Computed values

| crystal | space group | method | remark | formation energy from the elements [eV atom⁻¹] |
|---|---|---|---|---|
| La2Cu2GeSn | No. 187 | vdW-DF3-opt1 | doubtful: it includes the strain energy of another functional's geometry | -0.6 |